Simulation summary

| crystal | symmetry | theory | plasma frequency [eV] | Fermi velocity v<sub>F</sub> (rms) [×10⁵ m/s] | interconnect figure of merit ρλ [×10⁻¹⁶ Ω m²] | min. plasma freq. [eV] | max. plasma freq. [eV] | figure of merit ρλ along the optimal transport axis [×10⁻¹⁶ Ω m²] |
|---|---|---|---|---|---|---|---|---|
| La2Rh6Sb | C2/m | r²SCAN | 3.16 | 2.78 | 15.4 | 1.96 | 3.76 | 11.1 |
| Ta5VRh2 | P-4m2 | r²SCAN | 3.60 | 4.42 | 17.3 | 3.56 | 3.62 | 17.1 |
| LuCuSb<sub>2</sub> | P4/nmm | r²SCAN | 5.17 | 8.89 | 18.8 | 2.61 | 6.06 | 14.4 |
| Al<sub>2</sub>SbO<sub>6</sub> | P4<sub>2</sub>/mnm | r²SCAN | 1.63 | 1.56 | 32.2 | 1.16 | 1.82 | 27.0 |
| Mg<sub>4</sub>AgAu<sub>15</sub> | P4/mmm | r²SCAN | 7.37 | 11.2 | 10.4 | 7.14 | 7.48 | 10.2 |
| TaV<sub>2</sub>C<sub>2</sub> | R-3m | r²SCAN | 4.76 | 4.42 | 10.4 | 4.69 | 4.89 | 9.97 |
| Cu<sub>4</sub>CoS<sub>4</sub> | I-42m | r²SCAN | 0.52 | 1.30 | 255 | 0.48 | 0.58 | 200 |
| Hf<sub>2</sub>ZrMn | Cmcm | r²SCAN | 2.41 | 2.66 | 24.2 | 1.27 | 3.59 | 11.4 |
| CuVTe<sub>2</sub> | P2<sub>1</sub>/m | r²SCAN | 0.81 | 2.09 | 206 | 0.64 | 0.95 | 160 |
| LaCo<sub>8</sub>Si<sub>5</sub> | I4/mcm | r²SCAN | 2.16 | 2.58 | 29.4 | 1.90 | 2.28 | 26.6 |
| Ru<sub>2</sub>MnGa | P4/mmm | r²SCAN | 4.79 | 4.38 | 10.0 | 4.57 | 5.18 | 8.77 |
| Ta<sub>3</sub>V<sub>3</sub>Ir<sub>2</sub> | Pmm2 | r²SCAN | 3.67 | 4.18 | 15.9 | 3.63 | 3.72 | 15.6 |
| Ba<sub>3</sub>Zn<sub>11</sub> | Immm | r²SCAN | 3.47 | 4.54 | 20.3 | 2.51 | 4.39 | 13.5 |
| V2W3Mo2 | C2/m | r²SCAN | 6.40 | 7.25 | 9.25 | 5.92 | 6.74 | 8.73 |
| Ag<sub>4</sub>AuZn<sub>10</sub> | C2/m | r²SCAN | 7.63 | 11.4 | 10.2 | 7.41 | 7.87 | 9.67 |
| Ni4CuAl | P-1 | r²SCAN | 4.35 | 3.21 | 10.6 | 4.13 | 4.61 | 9.56 |